DFT results

- 2H-MoS2 in P63/mmc, Cl on S's site next to O on S's site, 2H polytype, at the measured lattice, charge +1, C3v symmetry: PBEsol mean distance from O to 3 Mo neighbours (for the defect's O) 2.048 Å